DFT results

formula	space group	system	functional	remark	result
Ca2Ti3O8	C2/m	Ca on Ti's site, site 4h at 0 0.27 0.5	HSE06	further charges may be stable	transition level above valence band (-1/-2) 0.95 eV; transition level below conduction band (-1/-2) 3.47 eV
Cu$_{2}$O (dicopper oxide)	Pn-3m	magnesium–chlorine defect pair (MgCu–ClO)	HSE06	Cl_O–Mg_Cu(0) can rearrange into a lower defect; Cl_O–Mg_Cu can rearrange into a lower defect	transition level above valence band (+1/0) 0.74 eV; transition level below conduction band (+1/0) 1.29 eV; transition level above valence band (0/-1) 1.76 eV; transition level below conduction band (0/-1) 0.27 eV